Calculated properties

DD-RSH-CAM gives B on Ge's site in zinc-blende GeSi (F-43m) (remark: this method missed its lab check) a highest stable charge q of 0.00 e and a q_min (lowest stable charge state) of -1 e.

rev-vdW-DF2//r2SCAN+rVV10 predicts that XeF2 on the chlorinated monoclinic HfO2 (-111) surface (Cl: 2.3 terminal, 6.9 bridging per nm²) (coverage 0.76 per nm², reacted: split into Xe (unbound) and 2 × F (on Hf), 2 Xe-F bonds opened) (remark: not checked against measurements; other products may be lower) has a reactive adsorption energy from the gas (negative if exothermic) of -3.10 eV.

harmonic transition-state theory on r2SCAN+rVV10//rev-vdW-DF2 gives the dissociation of Ti(CH3C(CH2)CH3)Br3* into TiBr3* and CH3C(CH2)CH3* on Al-terminated γ-TiAl(110) (remark: the same calculation in rev-vdW-DF2 missed its lab check on barriers; the energy of spin polarization is rev-vdW-DF2's; the barrier may be far too high, as the path may not begin at the reactant's lowest pose; no saddle, as the path falls straight to the products; the slab's lower magnetic state isn't used) a log10 k_fwd (s⁻¹) at 200 °C of 10.5, a log10 k_fwd (s⁻¹) at 300 °C of 11.2, a log10 k_fwd (s⁻¹) at 400 °C of 11.7 and a log10 of the reverse rate coefficient in s⁻¹ per surface site at 300 °C, for unit coverages of the reacting species of 8.1.

r2SCAN with half a core hole predicts that an O atom (neighbours Ga at 1.85 Å (which has 4 O), Zn at 1.90 Å (4 O), Ga at 2.09 Å (5 O); 3.48 Å from the defect) at an O vacancy (charge +2; the missing O was bonded to 3 Ga; nearest metals Ga at 1.7 Å, Ga at 1.9 Å, Zn at 3.1 Å, Zn at 3.3 Å and Ga at 3.4 Å) in amorphous phase of In-Ga-Zn-O with 1:3:2 cation stoichiometry (1 eV smearing, energy calibration from the experimental ZnO peak position) (remark: such values missed their lab check; a learned potential made the glass; includes a lasting rearrangement of the glass) has an E_onset (O K-edge, σ = 0.25 Mb) of 531.98 eV, a spectral centroid Ec of the oxygen K-edge absorption in the range 528 to 548 eV of 538.96 eV, an O K-edge XANES peak energy (peak 1 of 3) of 534.1 eV, an O K-edge XAS peak position (peak 2 of 3) of 537.4 eV and an energy of the 3rd of 3 absorption maxima at the oxygen K edge of 542.4 eV.

r2SCAN+rVV10 gives 2-dimethylaminoethanol adsorbed on hydroxylated α-Al2O3(0001), with 15.3 bridging OH per nm² (molecular adsorbate, areal density 0.73 nm⁻²) (remark: not checked against measurements) a binding energy to the surface (negative if bound) of -1.04 eV.

r2SCAN gives wurtzite GaN doped with 33.3% Sc on the cation sites, with the dopants aligned in continuous columns along the c axis (unstrained single-domain Ga32Sc16N48 supercell) (remark: the same calculation in r2SCAN+rVV10 missed its lab check) a d33 of 9.5 pm/V, a d31 of -3.8 pm/V, a d15 of -3.3 pm/V and a d33,f (clamped film, along c) of 5.95 pm/V.

HSE06 gives a Zr interstitial defect (Zr_{i}) in silicon (charge +2, spin 1, about C3v symmetry, nucleus: Si with 4 Si at 2.35 to 2.36 Å, 5.97 Å from the atom with the most spin, mean of 3 alike) a Voronoi atomic spin population ρ of 0.005 electrons, a site-projected net spin of s character (PAW sphere) of 0.001 electrons and a PAW-sphere p spin population of the atom of 0.002 electrons.

PBE0-D3(BJ) gives gaseous [InMe2(OiPr)]2 a dipole moment of 0.01 D, a HOMO eigenvalue of -6.76 eV, a calculated HOMO-LUMO energy gap of 6.32 eV, a ZPE of 888.9 kJ/mol, a standard molar entropy at 298 K of 704 J/(mol K) and a harmonic frequency of the mode with the highest IR intensity of 724 cm⁻¹.

PBE0-D3(BJ)/SMD//B3LYP-D4 gives HF-assisted hydrolysis of the Si–Ge bond in the SiGe cluster model Si(GeH3)(OH)2-GeH3 in aqueous solution (3 additional explicit water molecules, 1 M etchant, associative pathway, not the lowest path found) (remark: this method missed its lab check; ωB97M-V's barriers for Ge and SiGe are far above those from measured etch rates) a Gibbs free energy of activation ΔG‡ at 25 °C for the greatest climb from the reactants or any previously reached minimum of 88.7 kJ/mol.

r2SCAN with a full core hole predicts that an O atom (neighbours Ga at 1.94 Å (which has 5 O), Zn at 2.05 Å (4 O), In at 2.21 Å (5 O), In at 2.23 Å (6 O); 2.57 Å from the defect) at an O vacancy (charge +2; the missing O was bonded to 3 In and 1 Zn; nearest metals Zn at 2.1 Å, In at 2.4 Å, In at 2.7 Å, In at 2.8 Å and Ga at 3.2 Å) in amorphous phase of In-Ga-Zn-O with 4:1:1 cation stoichiometry (remark: such values missed their lab check; a learned potential made the glass; includes a lasting rearrangement of the glass) has an O K-edge XANES onset shift (same atom, with defect minus without) of -0.09 eV and an E_centroid(with defect) − E_centroid(without defect) for the same atom's O K-edge absorption of 0.02 eV.

HSE06 at r2SCAN's lattice predicts that a H interstitial defect paired with a H interstitial defect (H_{i}–H_{i}) in cubic diamond (carbon) (charge 0, C3v symmetry, local vibrational mode: the highest of 3, shared by the defect's H and H) has a harmonic vibrational frequency of 3884 cm⁻¹.

r2SCAN-D4/SMD//B3LYP-D4 predicts that Ge-H scission by F⁻(aq) (SiGe model cluster: Ge(SiH3)2(OH)-H) (3 extra explicit H2O, [etchant] = 1 M, associative pathway) (remark: this method missed its lab check) has a Gibbs energy change ΔG for forming the prereaction complex from the separated reactants at 25 °C of 20.3 kJ/mol, a ΔGIM relative to the sum of the isolated reactants (adduct intermediate, T = 25 °C) of 41.3 kJ/mol, a ΔG‡ of TS2 measured from the separated reactants at 25 °C (Ge–H scission and 2 H transfers) of 121.8 kJ/mol and a relative free energy of the product complex (PC) at 25 °C, with the sum of the isolated reactants set to zero of 24.5 kJ/mol.

HSE06 predicts that W replacing Ga (WGa) in monoclinic gallia (charge +2, spin 1/2, on the Ga site with 6 O at a mean 2.00 Å, about Cs symmetry, nucleus: O with 1 W at 1.91 Å and 2 Ga at 1.93 Å, 1.91 Å from the atom with the most spin) has a ¹⁷O isotropic hyperfine coupling constant of 2.89 MHz, a ¹⁷O anisotropic hfi parameter (A∥ − a)/2 of 1.71 MHz, an oxygen-17 quadrupole coupling constant (QCC) of 3.90 MHz, an asymmetry parameter η of 0.21, a Voronoi atomic spin population ρ of -0.005 electrons and a site-projected net spin of s character (PAW sphere) of -0.001 electrons.

RPBE//r2SCAN+rVV10 predicts that the reaction Ge2H6(g) → GeH3* + GeH3* (dissociative adsorption; GeH3 goes to the Ge atom and GeH3 to the Si atom) at the two atoms of one dimer (bare Si and bare Ge) on Si0.75Ge0.25(001) 2×1 surface with spectator H adatoms away from the reaction site, its in-plane lattice fixed to that of Si (−1.0% strain) (2.36 nm² supercell) (remark: not checked against measurements; one random arrangement of the alloy) has an adsorption energy before reaction, E(adsorbed) − E(separated) of 0.21 eV and a reaction energy for the lowest-energy site found, from separated reactants to product of -1.49 eV.

PBEsol predicts that a single Ru adatom on the hcp Ru (10-10) surface (unreconstructed surface, lowest-energy termination) (remark: the same calculation in r2SCAN missed its lab check) has an Em (∥ [010]) of 0.57 eV, an activation energy Q for diffusion in the [010] direction, including formation and migration of 1.45 eV, a migration energy barrier transverse to [010] of 1.30 eV and an E_f + Em for diffusion perpendicular to [010] of 2.18 eV.

r2SCAN ΔSCF on HSE06 geometries predicts that a Si atom (bonded to 3 O at 1.67 to 1.78 Å and 2 C at 1.95 to 2.09 Å; bonded to the added C; 1.2 Å into the amorphous SiO2 from the interface at the C face (000-1) of 4H-SiC) at interstitial C (charge -1; spin moment 1 μB; 0.4 Å into the amorphous SiO2 from the interface at the C face (000-1) of 4H-SiC) in a stack of SiO2/4H-SiC (polar faces, model 3) (remark: atoms' shifts narrowly missed their lab check; one small model of the interface; the mean of any spin-split line; a lower structure may be missing; the frozen core made Si's shifts 12% too large in test molecules; includes this model's interface dipole; not converged with the cell's size) has a Si 2p core-level shift (CLS) referenced to the average binding energy inside the 4H-SiC with the defect absent of 0.78 eV.